According to PET-OMAD-S (machine-learned potential), Ti7WSn2C4P2 (Aem2) (far pair) has an interaction energy of the pair (negative for attraction) of 0.047 eV.

At the rVV10 level, triclinic Ba₇Tl₁₂Zn₂S₁₄ (P1) (middle pair) shows an interaction energy of the pair (negative for attraction) of -0.615 eV.